We ran PBEsol on (Mg, Ta) co-doped layered hexagonal AlN with 16.7% Mg and 8.33% Ta on the cation sites, layers held flat (epitaxially strained to the (0001) plane of the wurtzite phase at +1% biaxial strain, single Al36Mg8Ta4N48 SQS) (remark: not checked against measurements) and found that its a-axis lattice parameter is 3.221 Å and its c-axis length is 4.380 Å.